First-principles data

DSH predicts that HfSiO4 (I41/amd) has a calculated VBM–CBM gap of 8.66 eV. Experiment gives HfSiO4 (amorphous) a band gap of 6.0 eV.

HISS gives the (11-20) trigonal Pd2Cu7 surface (#162) (4.5 Å thick) a calculated VBM–CBM gap of 0.00 eV.

DFT (PBEsol) gives the (001) monoclinic Cr2Hf2C3 surface (#12) (14.5 Å thick) a calculated VBM–CBM gap of 0.00 eV.

HSE06 hybrid DFT gives the (110) tetragonal CdHgS2 surface (#122) (6.2 Å thick) a calculated VBM–CBM gap of 2.18 eV.